GeSi₂O₆ (C222, No. 21), -1% biaxial strain parallel to (001) by DFT (LDA) → longest distance from O to its first shell of neighbours 1.718 Å, strain normal to the (001) plane 1.240 %